Simulation summary

B5N4Sb (No. 82) was studied in DFT (r2SCAN), where its bulk elastic modulus equals 222 GPa.
Within rVV10, TaOBr2I (C2/m) is found to have a bulk elastic modulus of 29 GPa.
Within DFT (PBEsol), ZnCN2 (R-3m) is found to have a bulk elastic modulus of 123 GPa.
FeVNb2Ti2 (No. 12) was studied in PET-OMat-S (machine-learned potential), where its bulk elastic modulus equals 161 GPa.
Within DFT (PBEsol), NaIrS2 (R3m) is found to have a bulk elastic modulus of 77 GPa.
Within hybrid DFT (HSE06), Al3PdZr2 (No. 166) is found to have a bulk elastic modulus of 134 GPa.
Ag4Mg2Si2SeS7 (No. 6) was studied in DFT (PBEsol), where its bulk elastic modulus equals 61 GPa.
Au5Hf (No. 189) was studied in PET-OMat-S (machine-learned potential), where its bulk elastic modulus equals 139 GPa.
CuLiTe (No. 216) was studied in SG4, where its bulk elastic modulus equals 54 GPa.
Within PET-OMAD-S (machine-learned potential), BaMgAl (I4/mmm) is found to have a bulk elastic modulus of 25 GPa.
PtPd3S4 (No. 69) was studied in PET-OMAD-S (machine-learned potential), where its bulk elastic modulus equals 112 GPa.
BAl3P3As (Pmm2) was studied in DFT (PBEsol), where its bulk elastic modulus equals 94 GPa.
Sn4SiGe5 (No. 8) was studied in SevenNet-0 (machine-learned potential), where its bulk elastic modulus equals 46 GPa.
Mo3NbS2Se6 (No. 156) was studied in rVV10, where its bulk elastic modulus equals 51 GPa.
Al3InSe4 (Pm-3m) was studied in SOGGA, where its bulk elastic modulus equals 72 GPa.
CdMgSSe (No. 123) was studied in DFT (PBEsol), where its bulk elastic modulus equals 76 GPa.